Computed values

When thallium niobate in P4mm, #99 is calculated with DFT (PBEsol) (remark: doubtful: it relaxed to a cell whose proportions differ from the given one's by over 8%; without LO-TO splitting), the top optical phonon is 829 cm-1. When Ti2Pd2GeSi in R3m, #160 is calculated with r2SCAN meta-GGA (remark: without LO-TO splitting), the top optical phonon is 319 cm-1. When Ga2AlN3 in P3m1, #156 (-1.5% uniaxial strain along [0001]) is calculated with r2SCAN meta-GGA (remark: without LO-TO splitting), the top optical phonon is 785 cm-1. When AlB2-type ScB2 in P6/mmm (+0.8% biaxial strain in the (0001) plane) is calculated with DFT (PBEsol) (remark: without LO-TO splitting), the top optical phonon is 748 cm-1.